[HSE06] ZnS2 in Pa-3, temperature: 300: κL along the highest-κL direction (BTE, HSE06, 300 K) = 2.86 W m-1 K-1, isotropic average of κl at 300 K in the absence of isotopic disorder (HSE06 Boltzmann transport calculation) = 2.87 W m-1 K-1, relative contribution of four-phonon processes to the scattering of heat-carrying modes at 300 K, from the Boltzmann transport equation with HSE06 = 11.0 %, MFP below which phonons contribute 50% of κ_lat at 300 K (HSE06, BTE) = 60.6 nm, aa component of the lattice thermal conductivity tensor at 300 K (phonon Boltzmann equation, DFT-HSE06) = 2.86 W m-1 K-1, κ_lat along the b axis at 300 K from the phonon Boltzmann equation in HSE06 = 2.86 W m-1 K-1
[HSE06 with spin-orbit coupling where it matters, over all directions] Na4CdP2 in Cc, carriers: electrons: average electron effective mass = 0.13 mₑ
[r²SCAN] Ca2OBr2 in Pnma, (101) slab: specific surface energy = 0.2 J/m²
[a learned potential, harmonic, on a structure that the potential relaxed and DFT didn't] CaLaNiNbO6 in P-1: MLIP-predicted lowest ω_opt(Γ) (< 0 if imaginary) = 93 cm^-1, highest zone-centre mode wavenumber from an ML force field neglecting LO/TO splitting = 776 cm^-1, lowest phonon frequency at cell-doubling wavevectors from a machine-learning potential (negative if imaginary) = 57 cm^-1, imaginary soft-mode frequency from an ML potential (most negative value, 0 if none) = 0 cm^-1, MLIP maximum phonon frequency = 779 cm^-1, average phonon frequency from a machine-learning interatomic potential = 332 cm^-1